First-principles data

| Crystal | Space group | System | Theory | Remark | Directionally averaged hole effective mass (harmonic mean) [mₑ] |
|---|---|---|---|---|---|
| ZrHfGe₂O₈ | I-4 | - | PBEsol | doubtful | 1.443 |
| Sc2InGaO6 | R3 | - | MS2 | - | 2.043 |
| scheelite-type yttrium orthovanadate | - | - | r2SCAN | - | 2.182 |
| SnSi₅Ge₆ | Cm | +1% uniaxial strain along [010], other dimensions held | GFN1-xTB (tight binding) | doubtful: the gap is so narrow that the bands may be inverted | 0.194 |